Computed values

Formula; Space group; Functional; Remark; Result
Pb(100) (Fm-3m) deposited on SrRuO3(101) (Pnma); -; r²SCAN+rVV10; -; "work of separation 1.62 J/m^2; shortest interatomic distance across the interface 2.33 Å; Φ(film) − Φ(substrate) -0.868 eV"
C6Ga3V16Zn5; #187; r2SCAN; the magnetic order is undecided; "maximum on-site magnetic moment 0.58 μ_B; saturation magnetic polarisation Js 0.01 T; magnitude of the spin polarisation P at the Fermi energy 2 %; FM stabilisation energy against the most favourable competing order -3.2 meV per magnetic atom"